Computed values

Within r2SCAN+rVV10, hydroxylated anatase TiO₂(001) (4.7 terminal OH nm⁻²) after exchange of 1.6 OH nm⁻² for Cl (in-plane supercell area: 1.28 nm2) is found to have a HOMO level of the slab's upper half relative to vacuum of -8.41 eV and a CBM of the slab's upper half vs. vacuum of -5.61 eV.
The ligand transfer O* + Hacac → O-H* + acac*, which hands acac to a top Si atom (originally bonded to 4 O) on amorphous SiO₂ at a free-OH density of 1.4 nm⁻² (in-plane supercell area: 1.45 nm2) was studied in r2SCAN+rVV10 (remark: one patch of a glass that a learned potential made; the site is in a strained three-membered ring; the surface is metastable, as it has a lower form), where its r(O–Si) for the newly formed bond, product equals 1.65 Å and its r(H–O) for the newly formed bond, product equals 0.98 Å.